Calculated properties

## CH2CH(a) → CH2C(a) + H(a) on the Ni(111) facet
optB88-vdW//rev-vdW-DF2 results
remark: not checked against measurements
reaction energy (each species adsorbed separately): -0.33 eV